Simulation summary

Pb2Pd [I4/mmm, No. 139] by r2SCAN+rVV10 (remark: doubtful: differences from other cells or methods may come from unequal k-meshes, smearings or other settings) -> minimum optical phonon frequency ω_min at the Γ point (imaginary modes negative) 46.37 cm-1
HfPtSi2 [Pmn21, No. 31], biaxially strained by +3% in the (100) plane, cell otherwise fixed by DFT (PBE) -> density of states within about 0.2 eV of the Fermi energy 0.281 states/eV per atom, strain energy 23.80 meV/atom, mean in-plane normal stress in the tension-positive convention 4.309 GPa
Li2CdGe [Fm-3m] by PET-MAD-S 1.6 (machine-learned potential) -> atomic volume 16.3 Å³ per atom
Ba3HfNb2O9 [P4/mmm, No. 123] by DFT (r2SCAN) -> calculated density 7.279 g/cm^3, mean distance to the closest neighbouring atom 2.224 Å, unit-cell edge length a 4.115 Å, c-axis length 12.40 Å, average nearest-neighbor distance at the 5-coordinate Nb site 2.053 Å